First-principles data

Q: What does SevenNet-0 (machine-learned potential) give for Cu4GeHgZr4 (Cmmm) (under biaxial strain of +1% in the (010) plane, other dimensions fixed)?
A: The E_strain is 2.993 meV per atom and the mean in-plane normal stress in the tension-positive convention is 2.684 GPa.